DFT results

Formula	Case	Functional	Remark	Transition level (0/-2) below Ec [eV]
interstitial O in amorphous In-Ga-Zn oxide (In:Ga:Zn = 3:1:2)	at a site where it rests at charge 0 as a peroxide ion, with O bonded to In at 2.12 Å, In at 2.20 Å, and O bonded to Zn at 2.03 Å, In at 2.19 Å, In at 2.27 Å	HSE	a learned potential made the glass; not checked against measurements, and a related check on crystals missed; the RPA puts such levels lower in energy; one site in one model	0.74